Formula	Space group	Case	Method	Remark	Result
hexagonal La$_2$O$_3$	-	$\mathrm{K_{i}}$ migration, path: the lowest for long-range travel within one plane, charge +1	DFT-HSE06	not checked against measurements	migration barrier 1.09 eV; ΔV$_m$ (> 0 if the migration barrier rises under compression) 21.8 Å^3; slope of migration energy vs. tensile biaxial strain in the (001) plane 260 meV/%; (∂E$_m$/∂ε)_min over orientations, uniaxial stress along [100], tension positive -13 meV/%; largest (most positive) strain coefficient of the migration energy among orientations, under uniaxial tension along [100] 120 meV/%
HfO$_4$Zr	No. 7	W-for-Hf substitution, total spin moment of 2 μB in the 0 charge state and 3 μB in the -1 charge state	DFT-HSE06	the host also self-traps holes; such energies were too low in their lab check	E$_{em}$^vert (h⁺ capture, initial q = -1) 3.35 eV
MnP-type NiSi	Pnma	Al migration by the vacancy mechanism, path: the lowest for long-range travel along one line, on Ni's site, paired with a vacancy of Ni	DFT-PBEsol	not checked against measurements	migration barrier 2.52 eV
clean Ir(111)	-	C atom (in CO; bonded to O, and to Ir of the surface; one of 2 alike) of reacted W(CO)6 (split into C4O4W (on Ir) and 2 × CO (on Ir)), at a coverage of 0.98/nm²	RPBE ΔSCF on r2SCAN+rVV10 geometries	its lab check passed, but had no case like this; other products may be lower	C 1s core-level binding energy relative to E$_F$ (calibrated against one experimental peak) 285.93 eV
C2H4 adsorbed on Si/Ti-terminated C54-TiSi2(131) (axes a < b < c)	-	-	RPBE//rev-vdW-DF2	the same calculation in rev-vdW-DF2 missed its lab check	chemisorption or physisorption energy (negative if bound) -0.65 eV; formation energy referenced to gas-phase CH$_4$ and H$_2$ 1.78 eV
gaseous OsMe3⁻	-	anion of: trimethylosmium	ωB97M-V//ωB97X-D3(BJ)	-	2S+1 (ground state) 1
the reaction cyclo[CH2CHCHCHCHCH]* → C6H6* + H* on Al-terminated RuAl(100)	-	-	harmonic transition-state theory on optB88-vdW//rev-vdW-DF2	the same calculation in rev-vdW-DF2 missed its lab check on barriers	log10 of the forward rate constant in s⁻¹ at 200 °C 5.0; log10 of the forward rate constant in s⁻¹ at 300 °C 6.7; log10 of the forward rate constant in s⁻¹ at 400 °C 7.8; log10 of the backward rate constant in site⁻¹ s⁻¹ at 300 °C and unit coverages 4.3
pyridine adsorbed on bare θ-TaN(0001), ending in Ta	-	coverage 1.12 per nm², intact	rev-vdW-DF2	the surface is metastable, as it has a lower form	length of the shortest adsorbate-to-surface N-Ta bond 2.12 Å
cluster of 2 Ti atoms on a WS$_2$ monolayer	-	-	r2SCAN+rVV10	this method missed its lab check; reactions weren't searched for, so a lower one may exist	energy of the surface-bond-breaking configuration relative to the lowest-energy intact configuration -3.23 eV
zinc-blende AsGa	No. 216	Mg-for-Ga substitution, charge -1, atom: Ga with 4 As at 2.42 to 2.47 Å, 4.0 Å from the defect	PBEsol ΔSCF on r2SCAN geometries	such values missed their lab check, which had only other elements; one k-point can split like atoms by about 0.3 eV	Ga 2p XPS chemical shift relative to the defect-free host -0.25 eV
amorphous In-Ga-Zn oxide (In:Ga:Zn = 2:2:1)	-	O atom (bonded to 2 Ga and 1 Zn at 1.78 to 1.98 Å), defect-free, quenched sample 5	LAK on r2SCAN geometries	such values missed their lab check; a learned potential made the glass	¹⁷O quadrupole coupling constant (C_Q) -3.99 MHz
isolated Sr⁰–Pt⁰ atom pair	-	lowest-lying state found, measured from the free-atom dissociation limit	scalar-relativistic ωB97M-V	not checked against measurements	V(r = 0.8 Å) 640.9 eV; V(r = 0.9 Å) 388.7 eV; V(r = 1 Å) 238.0 eV
gas-phase reaction WCl5 + SiH3OSiOSiH3 → W(SiCl(OSiH3)2)Cl4	-	second reactant: a molecular model of a twofold Si, which is a silylene; surface modeled: silica	ωB97M-V//ωB97X-D3(BJ)	not checked against measurements; the new group bends back onto the metal, which a surface may not allow; strong spin-orbit coupling is left out; the bond is only partly broken in the product	ΔH of reaction at 298 K -182.8 kJ/mol; Gibbs free energy of reaction at 100 °C and 1 bar -109.7 kJ/mol; Gibbs free energy of reaction at 200 °C and 1 bar -90.1 kJ/mol; Gibbs free energy of reaction at 300 °C and 1 bar -70.6 kJ/mol; Gibbs free energy of reaction at 400 °C and 1 bar -51.2 kJ/mol
gaseous SbI2⁺	-	singlet, cation of: antimony diiodide	ωB97X-D3(BJ)	-	zero point energy (ZPE) 0.037 eV
clean W(110)	-	reaction MoCl5 → MoCl4* + Cl* at a full inhibitor layer of methanesulfonic acid (bound by MeSO3H → CH3SO3* + ½ H2; 6.1 per nm²), less one molecule per cell,, cell footprint 1.48 nm², gas pressure set to 10 Pa	transition-state theory on rev-vdW-DF2//r2SCAN+rVV10	not checked against measurements; from a constrained structure, not a true saddle; the inhibitors move aside, over an unknown barrier; with estimated vibrations	Arrhenius activation energy for reaction from the adsorbed state (400 °C) 2.46 eV; lg(k/s⁻¹) for the reaction starting from the adsorbed state, 400 °C -5.2; log10 of the backward rate constant (s⁻¹) at 400 °C -3.0; log10 of the forward turnover frequency in s⁻¹ at 400 °C, neglecting the reverse reaction -6.4
clean Ru(0001)	-	reaction NH2* → NH* + H* (ligand's decomposition on a metal; following NH3 → NH2* + H), 1.01 nm² surface cell	r2SCAN+rVV10	-	energy barrier 0.68 eV; reverse activation barrier E$_a$(rev) 1.38 eV